DFT results

We ran r²SCAN+rVV10 on RbI2Br in Pnma and found that its pressure derivative of the average refractive index (dn/dP) is 96.67 10⁻³ per GPa, its maximum stress-optic coefficient is 93.31 per TPa, its largest longitudinal-mode acousto-optic figure of merit is 419.15 10⁻¹⁵ s³/kg and its maximum Brillouin figure of merit n⁷p²/(ρv) is 4243 10⁻⁹ m² s/kg.